First-principles data

Within GGA-PBEsol, Sn₂GeSb (space group Cm) is found to have a mean distance d_avg of the 5 nearest atoms from the Sb site of 3.004 angstrom.

Within r²SCAN, Ba₄Y₂ScSbSe₁₀ (space group Cm) is found to have a mean distance d_avg of the 5 nearest atoms from the Sb site of 2.822 angstrom.

Within GGA-PBE, LaYRu₄Sb₄ (space group C2/m) is found to have a mean distance d_avg of the 5 nearest atoms from the Sb site of 2.644 angstrom.

Within GGA-PBEsol, Sc₂SbFeO₆ (space group Cm) is found to have a mean distance d_avg of the 5 nearest atoms from the Sb site of 2.176 angstrom.